Task: estimate the HSE06 result for a Ga dangling bond (backed by three As) near the interface of Al2O3 on In0.5Ga0.5As(110) (1.2 Å into the In0.5Ga0.5As from interface 1, the upper (110) face of In0.5Ga0.5As against Al2O3, total charge -1, reaction: Ga-H + H in a bond of the channel → bare Ga + H2) (remark: one path at one site in one model; the bonds that change differ from those named; not checked against measurements).
Answer: energy of the initial state relative to the neutral dangling bond alone, H2 in the gas and an electron at the conduction edge of In0.5Ga0.5As 0.66 eV and energy of the transition state relative to the neutral dangling bond alone, H2 in the gas and an electron at the conduction edge of In0.5Ga0.5As 1.57 eV